First-principles data

one Ar atom on free-standing graphene with a divacancy rebuilt as three pentagons and three heptagons; r2SCAN+rVV10 (remark: bonds of the sheet break open; the path crosses beside the opening); ΔE_ZPE from the free gas to the transition state for permeation: 0.069 eV